Computed values

PBEsol run on Mg8Cu9Be4 (P1), (001) surface finished: surface energy = 0.96 J/m²
r2SCAN run on LiBa24Sb6I29 (#12), (201) facet finished: surface energy = 0.14 J/m²
r2SCAN run on Sr4Ga6O12(O2) (#160), (21-31) facet finished: surface energy = 1.07 J/m²
r2SCAN run on SrCu2O2 (#141), (100) facet (remark: may be polar) finished: surface energy = 0.96 J/m²